Simulation summary

| Formula | Space group | Case | Theory | Remark | Result |
|---|---|---|---|---|---|
| Ba2AuN | R-3m | - | CAM-B3LYP | - | theoretical bandgap 3.8 eV |
| cubic Ti₂WNi | Fm3̄m | - | r²SCAN | - | resistivity ρ at 300 K 14 micro-ohm cm |
| trigonal HfTi₂In₃ | P3̄m1 | - | MS-B86bl | doubtful: it includes the strain energy of another functional's geometry | E_f -0.1 eV atom⁻¹ |
| LuAuO2 | R-3m | - | PBEsol | - | theoretical minimum direct band gap 2.453 eV |
| orthorhombic InAl₃P₂Sb₂ | Cmm2 | - | r²SCAN | - | unit-cell edge length a 8.328 Å; lattice parameter b 8.392 Å; c 5.934 Å; calculated density 4.014 g/cm³; mean nearest-neighbour distance 2.502 Å |
| cubic Ni₂As | Fm3̄m | - | MACE-MPA-0 (machine-learned potential) | without LO-TO splitting | highest Γ-point phonon frequency 241 1/cm |
| TiTa2C2 | Immm | on the lattice of HfTa2C2 | r²SCAN | without LO-TO splitting | highest Γ-point phonon frequency 622 1/cm |
| trigonal ScGaAl₂N₄ | P3m1 | 1.5 GPa | HSE06 | - | theoretical bandgap 4.1 eV |
| monoclinic InCu₂Ga₃O₆ | C2/m | - | N12 | - | E_f -1.3 eV atom⁻¹ |
| orthorhombic Hf₂TaNbGe₂ | Immm | - | BEEF-vdW | - | volume per atom 18 Å³ per atom |
| AuIrS2 | R-3m | -1% uniaxial strain along [0001] | RS-DDH | - | theoretical minimum direct band gap 2.202 eV |
| tetragonal Ba₂Al₃GaTe₈ | P4̄2m | - | PBEsol | doubtful | static dielectric constant ε0 11 |
| rhombohedral HgAlPSe | R3m | - | r²SCAN | - | electron effective mass 0.10 m0 |
| monoclinic Ca₅S₄Se | C2/m | - | B1WC | - | theoretical bandgap 3.2 eV |
| Nb2WSi6 | C222 | on the lattice of V2WSi6 | r²SCAN | - | N(E) within ~0.2 eV of EF 0.285 states/eV per atom |
| γ-gallium selenide | R3m | +1% [11̄00] uniaxial strain | rVV10 | - | lowest zone-center optical phonon frequency (negative if imaginary) 54.39 1/cm |
| Ag2HgSnS3Se | Cm | +2% uniaxial strain along [010], other dimensions held | r²SCAN | - | energy relative to the unstrained structure 2.292 meV atom⁻¹; longitudinal stress in uniaxial tension (+) or compression (−) 1.435 GPa |
| monoclinic Ba₂SeS₅ | C2 | - | PBEsol | doubtful | static dielectric constant ε0 10 |
| orthorhombic LaNdIn₂O₂ | Imma | - | PBEsol | - | mean Nd–neighbor distance (4 nearest neighbors) 2.297 Å |
| hexagonal SrPt₃Ga₂ | P6/mmm | - | HSE06 | - | volume per atom 18 Å³ per atom |
| orthorhombic Ti₃GaC | Cmcm | -0.8% [001] uniaxial strain | r²SCAN | - | maximum first-shell Ti–neighbour separation r_max 2.129 Å; strain averaged over the two transverse directions 0.186 % |
| SrPbCu2Sb2 | P-3m1 | - | r²SCAN | - | lowest zone-center optical phonon frequency (negative if imaginary) 37.15 1/cm |
| Ti3Mo3Au2 | R32 | - | PET-MAD-S 1.6 (machine-learned potential) | - | bulk modulus B 178 GPa |
| orthorhombic WNbC₂ | Pmm2 | - | r²SCAN | without LO-TO splitting | highest Γ-point phonon frequency 643 1/cm |